| Formula | Case | Theory | Remark | log10 of the first-order rate constant for reaction of the adsorbed species, in s⁻¹, at 250 °C |
|---|---|---|---|---|
| methyl-functionalized amorphous SiO2 (model of SiOCH) with 2.8 Si-CH3/nm² and 1.4 OH/nm² | reaction [C5H9O2]* + Ru(EtCp)2 → EtCp* + [C5H9O2]Ru(EtCp) (Ru(EtCp)2 = bis(ethylcyclopentadienyl)ruthenium) at a full inhibitor layer of pivalic acid (bound by tBuCOOH + OH* → C5H9O2* + H2O; 0.7 per nm²), lateral cell area 1.45 nm², under 10 Pa of gas | transition-state theory on ωB97M-V//r2SCAN+rVV10 | not checked against measurements; a higher saddle may lie on the way; from a constrained structure, not a true saddle; one patch of a glass that a learned potential made; the slab may have a lower form; with estimated vibrations | -28.7 |